First-principles data

- Sn5GeS2Se2Te2 in Cm, #8: DFT-PBEsol (remark: doubtful: the cell and its end members may not have kept one structure) excess enthalpy over a mechanical mixture of Cm Ge3SSeTe and Cm Sn3SSeTe 12.98 meV per atom
- Sn3Ge3S2Se2Te2 in Cm, #8: MACE-MPA-0 (machine-learned potential) (remark: doubtful: the cell and its end members may not have kept one structure) excess enthalpy over a mechanical mixture of Cm Ge3SSeTe and Cm Sn3SSeTe 9.998 meV per atom